Calculated properties

non-crystalline HfO$_{2}$ carrying 6.7 OH per nm² of surface, Hf atom (in C8H25HfN4; bonded to 4 N, and to 2 O of the surface) of reacted Hf(NMe2)4 (turned into C8H25HfN4 (with H from the slab, on Hf and O)), surface coverage 0.84 nm⁻² / PBEsol ΔSCF on r²SCAN+rVV10 geometries (remark: its lab check passed, but had no case like this; one small patch, and a learned potential made the glass; other products may be lower; less sure for a transition metal in a compound) / Hf 4f7/2 chemical shift referenced to the substrate's own Hf 4f7/2 line 0.00 eV